{"compound": "Cs2PbZn2Te4", "space_group": "C2/m", "method": "r2SCAN+rVV10", "b-axis hole mass m_h,b [mₑ]": 0.41, "hole mass 2° off the c-axis [mₑ]": 1.0, "effective mass of holes at 2° to the bc-plane normal [mₑ]": 12}